Computed values

When ZnBe2S3 (space group P31) is calculated with r2SCAN meta-GGA, the K0 is 90 GPa.
When La3NdSi4O5N6 (space group P213, no. 198) is calculated with GGA-PBEsol, the K0 is 126 GPa.